Calculated properties

With DFT-r2SCAN, we obtain for a single manganese impurity atom in Zr$_{3}$Si (zirconium silicide) [P4$_{2}$/n] a heat of solution of Mn of 0.44 eV, a heat of solution of Mn at saturation of 0.70 eV, a change of volume by one atom of Mn of 3.0 Å³ and a binding energy of Mn with a vacancy of 0.17 eV.